[DFT (PBEsol)] Sn2CuTi6 (P-62m): intrinsic resistivity at 300 K = 81.6 micro-ohm cm
[r2SCAN meta-GGA] Cu3YCa2 (P4/mmm) (remark: doubtful): intrinsic resistivity at 300 K = 20.0 micro-ohm cm